First-principles data

With MS0, we obtain for Zr4SnC2Sb (space group P-6m2, No. 187) an electronic DOS in a window of about ±0.2 eV centered on the Fermi energy of 0.481 states/eV per atom.